formula  method  remark  dissociation enthalpy at 298 K [kJ/mol]  reaction entropy at 298 K and 1 bar [J/(mol K)]
gas-phase reaction [Ga(OtBu)3]2 → 2 Ga(OtBu)3  PBE0-D3(BJ)  not checked against measurements  196.4  223